{"formula": "Mg4Te3S", "sg": "Pmn2_1", "case": "(010)-oriented surface, Mg termination above Te", "xc": "r2SCAN+rVV10", "direction-averaged surface stress (tensile positive) [N/m]": -0.2}
{"formula": "RhTe6Br3", "sg": "R-3c", "case": "(11-20)-oriented surface, Br termination above Te2Br2", "xc": "r2SCAN+rVV10", "displacement of surface bromine atoms away from the middle of the slab [Å]": -0.01}